formula & symmetry & case & theory & surface energy per unit area [J m⁻²] \\
\hline
Zr$_8$O$_3$N$_9$ & R-3, No. 148 & (01-12) surface & DFT (r2SCAN) & 1.50 \\
Cd2Zn & P-3m1 & (11-20) surface & r2SCAN+rVV10 & 0.67 \\